Calculated properties

α-cristobalite SiO2(101) with 4.9 single silanols per nm², band of the O-H stretch of OH bonded to Si (one mode per cell) at the reacting site after the step O-HfCl3* + glycol → O-HfCl2(OCH2CH2OH)* + HCl (earlier: HfCl4 binds at O-H and loses Cl as HCl), 1.6 nm² cell
functional: DFT (PBEsol)
remark: another conformer than in r2SCAN+rVV10; the product may have lower forms
average length of the bonds undergoing the stretching vibration: 0.977 Å